DFT results

Within PET-OMAD-S (machine-learned potential), MgZrGa6 [C2/m] (C2/m order) is found to have a bulk modulus of 79 GPa.

Within HSE06 hybrid DFT, CaLu2O4 [Fd-3m] is found to have a bulk modulus of 127 GPa.